Simulation summary

In the lab, unstrained ZnS (4H, P63mc) shows a = 3.81, c = 12.45 Å. In the lab, unstrained ZnS (phase not stated) shows a density of 4.079 g/cm³ (300 K). When 4H-ZnS (under biaxial strain of -0.8% in the (0001) plane) is calculated with GGA-PBEsol, the lattice constant a is 3.756 Å, the lattice constant c is 12.46 Å, the density is 4.250 g/cm³, the mean distance to the nearest neighbour is 2.311 Å, the shortest distance from Zn to its first shell of neighbours is 2.310 Å and the longest distance from Zn to its first shell of neighbours is 2.321 Å.